When N replacing O in magnesium oxide (charge 0, spin 1/2, about D3d symmetry, nucleus: O with 6 Mg at 2.08 to 2.11 Å, 3.01 Å from the atom with the most spin, mean of 6 alike) is calculated with r2SCAN on HSE06 geometries (remark: in a test radical the isotropic part was over 25% off the all-electron value), the ¹⁷O isotropic hyperfine coupling constant is 1.96 MHz and the axial component of the ¹⁷O hyperfine tensor, (A∥ − A_iso)/2 is -0.08 MHz. When a vacancy of O in alpha-quartz GeO2 (space group P3121) (charge +1, spin 1/2, about C1 symmetry, nucleus: O with 2 Ge at 1.74 to 1.77 Å, 1.77 Å from the atom with the most spin, the higher in isotropic coupling's size of 2 such) is calculated with PBEsol on HSE06 geometries (remark: this charge is never the stable one), the ¹⁷O isotropic hyperfine coupling constant is -106 MHz, the axial component of the ¹⁷O hyperfine tensor, (A∥ − A_iso)/2 is -12.3 MHz, the ¹⁷O nuclear quadrupole coupling e²Qq/h is -7.79 MHz and the Voronoi atomic spin population ρ is 0.087 electrons. We ran HSE on a vacancy of O in cubic Y2O3 (space group Ia-3) (charge +1, spin 1/2, about C1 symmetry, nucleus: O with 4 Y at 2.21 to 2.37 Å, 2.21 Å from the atom with the most spin) and found that its ¹⁷O isotropic hyperfine coupling constant is -11.3 MHz, its axial component of the ¹⁷O hyperfine tensor, (A∥ − A_iso)/2 is -3.04 MHz, its ¹⁷O nuclear quadrupole coupling e²Qq/h is 0.84 MHz, its asymmetry of the EFG tensor is 0.51, its Voronoi atomic spin population ρ is 0.048 electrons and its Ns↑ − Ns↓ in the atom's PAW sphere is 0.001 electrons. We ran HSE on Sn on Hf's site next to a vacancy of O in monoclinic HfO2 (space group P21/c) (charge +1, spin 1/2, on the O site with 3 Hf at a mean 2.08 Å, about C1 symmetry, nucleus: O with 3 Hf at 2.14 to 2.21 Å and 1 Sn at 2.18 Å, 2.18 Å from the atom with the most spin) (remark: this charge is never the stable one) and found that its ¹⁷O isotropic hyperfine coupling constant is -67.4 MHz, its axial component of the ¹⁷O hyperfine tensor, (A∥ − A_iso)/2 is -13.8 MHz, its ¹⁷O nuclear quadrupole coupling e²Qq/h is -2.35 MHz, its asymmetry of the EFG tensor is 0.28, its Voronoi atomic spin population ρ is 0.092 electrons and its Ns↑ − Ns↓ in the atom's PAW sphere is 0.008 electrons. When a complex of a Zn monovacancy and Si replacing Ga in IGZO (space group P2/m, monoclinic) (Ga and Zn ordered in rows, charge 0, spin 1/2, about C1 symmetry, nucleus: O with 1 Ga at 1.89 Å and 1 Zn at 1.99 Å, with the most spin) is calculated with PBEsol on HSE06 geometries (remark: this charge is never the stable one), the ¹⁷O isotropic hyperfine coupling constant is -22.8 MHz, the axial component of the ¹⁷O hyperfine tensor, (A∥ − A_iso)/2 is -88.9 MHz, the ¹⁷O nuclear quadrupole coupling e²Qq/h is -8.15 MHz and the Voronoi atomic spin population ρ is 0.602 electrons. We ran PBEsol on HSE06 geometries on a complex of a Si monovacancy and an O monovacancy in α-quartz silica (space group P3_221, trigonal) (charge +1, spin 1/2, about C1 symmetry, nucleus: O with 1 O at 1.32 Å and 1 Si at 1.89 Å, 1.32 Å from the atom with the most spin) (remark: this charge is never the stable one) and found that its ¹⁷O isotropic hyperfine coupling constant is -23.4 MHz, its axial component of the ¹⁷O hyperfine tensor, (A∥ − A_iso)/2 is -67.6 MHz, its ¹⁷O nuclear quadrupole coupling e²Qq/h is -14.3 MHz and its Voronoi atomic spin population ρ is 0.392 electrons. We ran HSE on a complex of an O monovacancy and Ge replacing Al in alpha-alumina (charge -2, spin 1/2, about C1 symmetry, nucleus: O with 4 Al at 1.84 to 2.19 Å, 3.3 Å from the atom with the most spin) and found that its ¹⁷O isotropic hyperfine coupling constant is -42.7 MHz, its axial component of the ¹⁷O hyperfine tensor, (A∥ − A_iso)/2 is -4.47 MHz, its ¹⁷O nuclear quadrupole coupling e²Qq/h is 2.28 MHz, its asymmetry of the EFG tensor is 0.44, its Voronoi atomic spin population ρ is 0.041 electrons and its Ns↑ − Ns↓ in the atom's PAW sphere is 0.005 electrons. When a complex of a N monovacancy and C replacing N in sinoite (disilicon dinitride oxide) (charge +3, spin 1/2, about C1 symmetry, nucleus: O with 2 Si at 1.62 to 1.63 Å, 2.79 Å from the atom with the most spin) is calculated with PBEsol on HSE06 geometries, the ¹⁷O isotropic hyperfine coupling constant is -3.49 MHz, the axial component of the ¹⁷O hyperfine tensor, (A∥ − A_iso)/2 is -5.35 MHz, the ¹⁷O nuclear quadrupole coupling e²Qq/h is -4.83 MHz and the Voronoi atomic spin population ρ is 0.032 electrons. We ran HSE on a Sn monovacancy in rutile tin dioxide (space group P4_2/mnm, tetragonal) (charge -3, spin 1/2, about C1 symmetry, nucleus: O with 3 Sn at 2.07 to 2.08 Å, 2.61 Å from the atom with the most spin) and found that its ¹⁷O isotropic hyperfine coupling constant is -13.4 MHz, its axial component of the ¹⁷O hyperfine tensor, (A∥ − A_iso)/2 is -12.1 MHz, its ¹⁷O nuclear quadrupole coupling e²Qq/h is 5.79 MHz, its asymmetry of the EFG tensor is 0.11, its Voronoi atomic spin population ρ is 0.065 electrons and its Ns↑ − Ns↓ in the atom's PAW sphere is 0.002 electrons. When Si replacing Hf in HZO (space group Pc, monoclinic) (polar orthorhombic phase, Hf and Zr in alternate (001) planes, charge -1, spin 1/2, about C1 symmetry, nucleus: O with 1 Si at 1.70 Å, 1 Hf at 2.11 Å and 1 Zr at 2.26 Å, 1.7 Å from the atom with the most spin) is calculated with HSE, the ¹⁷O isotropic hyperfine coupling constant is -52.3 MHz, the axial component of the ¹⁷O hyperfine tensor, (A∥ − A_iso)/2 is -7.70 MHz, the ¹⁷O nuclear quadrupole coupling e²Qq/h is 3.20 MHz, the asymmetry of the EFG tensor is 0.88, the Voronoi atomic spin population ρ is 0.049 electrons and the Ns↑ − Ns↓ in the atom's PAW sphere is 0.006 electrons. When Si replacing Zr in baddeleyite (zirconia) (charge +1, spin 1/2, about C1 symmetry, nucleus: O with 3 Zr at 2.07 to 2.18 Å and 1 O at 2.38 Å, 2.38 Å from the atom with the most spin) is calculated with HSE, the ¹⁷O isotropic hyperfine coupling constant is -33.7 MHz, the axial component of the ¹⁷O hyperfine tensor, (A∥ − A_iso)/2 is -26.5 MHz, the ¹⁷O nuclear quadrupole coupling e²Qq/h is -2.04 MHz, the asymmetry of the EFG tensor is 0.47, the Voronoi atomic spin population ρ is 0.157 electrons and the Ns↑ − Ns↓ in the atom's PAW sphere is 0.005 electrons. When Cu replacing Ti in rutile titanium dioxide (charge +2, spin 5/2, about C1 symmetry, nucleus: O with 2 Ti at 1.90 Å and 1 Cu at 1.95 Å, 1.95 Å from the atom with the most spin) is calculated with DD-PBE0 on HSE06 geometries (remark: a lower, rearranged state exists), the ¹⁷O isotropic hyperfine coupling constant is -9.81 MHz, the axial component of the ¹⁷O hyperfine tensor, (A∥ − A_iso)/2 is -4.58 MHz, the ¹⁷O nuclear quadrupole coupling e²Qq/h is -3.68 MHz and the Voronoi atomic spin population ρ is 0.144 electrons. When a complex of F at an interstitial site and N replacing O in c-indium oxide (charge -1, spin 1/2, about C1 symmetry, nucleus: O with 4 In at 2.17 to 2.21 Å, 2.8 Å from the atom with the most spin) is calculated with r2SCAN on HSE06 geometries (remark: a lower, rearranged state exists; in a test radical the isotropic part was over 25% off the all-electron value), the ¹⁷O isotropic hyperfine coupling constant is -13.5 MHz and the axial component of the ¹⁷O hyperfine tensor, (A∥ − A_iso)/2 is -7.79 MHz. We ran PBEsol on HSE06 geometries on a complex of a Ga monovacancy and F replacing O in β-gallium oxide (charge -1, spin 1/2, on the Ga site with 4 O at a mean 1.84 Å and the O site with 3 Ga at a mean 1.91 Å, about Cs symmetry, nucleus: O with 4 Ga at 1.88 to 2.10 Å, 2.73 Å from the atom with the most spin, mean of 2 alike) and found that its ¹⁷O isotropic hyperfine coupling constant is -2.33 MHz, its axial component of the ¹⁷O hyperfine tensor, (A∥ − A_iso)/2 is -6.69 MHz, its ¹⁷O nuclear quadrupole coupling e²Qq/h is -2.18 MHz and its Voronoi atomic spin population ρ is 0.038 electrons. When Mg replacing Ti in antiferrodistortive strontium titanate (charge -1, spin 1/2, about C1 symmetry, nucleus: O with 2 Ti at 1.88 to 2.03 Å and 2 Sr at 2.63 to 2.66 Å, 2.77 Å from the atom with the most spin) is calculated with HSE (remark: this charge is never the stable one; some of the distortion may be the host's own), the ¹⁷O isotropic hyperfine coupling constant is -1.75 MHz, the axial component of the ¹⁷O hyperfine tensor, (A∥ − A_iso)/2 is -3.01 MHz, the ¹⁷O nuclear quadrupole coupling e²Qq/h is -1.20 MHz, the asymmetry of the EFG tensor is 0.43, the Voronoi atomic spin population ρ is 0.014 electrons and the p-orbital spin population in the atom's PAW sphere is 0.014 electrons. We ran r2SCAN on HSE06 geometries on C replacing O in zinc oxide (charge 0, spin 1, about C1 symmetry, nucleus: O with 4 Zn at 1.97 to 2.00 Å, 3.18 Å from the atom with the most spin, mean of 2 alike) (remark: in a test radical the isotropic part was over 25% off the all-electron value) and found that its ¹⁷O isotropic hyperfine coupling constant is -11.4 MHz and its axial component of the ¹⁷O hyperfine tensor, (A∥ − A_iso)/2 is -3.85 MHz.